[r2SCAN meta-GGA] WMo2Si6 [C222], -1.6% uniaxial strain along [001]: d_max from Si to its first coordination shell = 2.692 Å, average lateral strain = 0.432 %
[BLYP] ZrRuC [P-62m] (remark: doubtful: it includes the strain energy of another functional's geometry): E_form = -0.3 eV per atom
[r2SCAN+rVV10] Ru₃Ta [Pm3̄m]: D(E) averaged from about 0.2 eV below to about 0.2 eV above EF = 1.048 states/eV per atom, average electron speed at the Fermi level = 5.102 10⁵ m/s, Hill shear modulus = 140.3 GPa, Young's modulus E in the Hill approximation = 365.2 GPa, second-order elastic constant C11 = 427.4 GPa, second-order elastic constant C12 = 246.7 GPa
[PET-OMAD-S (machine-learned potential)] In4GaAs5 [Imm2]: volume per atom = 27 Å³/atom
[DFT (PBE)] Co₃Li₄MnO₈ [R3̄m]: volume per atom = 8 Å³/atom
[PBE0@PBE] BaO₆SrZr₂ [P4/mmm], (001) biaxial strain, ε = -0.75%: calculated electronic band gap = 5.8 eV
[PBE+rVV10L] GeSSe, 2D form, at the lattice parameters of PtSSe: ionization energy = 6.1 eV
[DFT (PBEsol)] BBe₂F₂KO₃ [R32], -1.6% [112̄0] uniaxial strain (remark: doubtful): hole eff. mass (directional harmonic avg.) = 2.262 m_0
[DFT (PBE)] BaF₂HfO₂ [R3m]: cell length a = 3.884 Å, unit-cell edge length c = 20.52 Å, mass per unit volume = 7.171 g/cm3, ⟨dNN⟩ = 2.214 Å, shortest bond length from F to its first coordination sphere = 2.240 Å, d_max from F to its first coordination shell = 2.934 Å
[DFT (PBE)] CuO₄Zn₃ [Pm]: volume per atom = 12 Å³/atom
[DFT (PBE)] Ba₂O₆PbZr [P4/mmm] (remark: doubtful: the gap is so narrow that the bands may be inverted): electron effective mass m* = 0.18 m_0
[HSE06 hybrid DFT] MgNaSb [P4/nmm], at the lattice parameters of NaMgBi: calculated electronic band gap = 1.7 eV